Calculated properties

According to PBEsol, the band of the Si-O stretch of OH bonded to Si (mixed with the motion of the slab's own bonds; one mode per cell) at the reacting site before the step O-HfCl3* + H2S → O-HfCl2(SH)* + HCl (earlier: HfCl4 binds at O-H and loses Cl as HCl) on OH-terminated α-cristobalite SiO2(101) with 4.9 single Si-OH groups per nm² (1.6 nm² supercell) (remark: not checked against measurements; rough, from few k-points) has an infrared intensity per cell, sum of the two in-plane polarizations of 37 km/mol.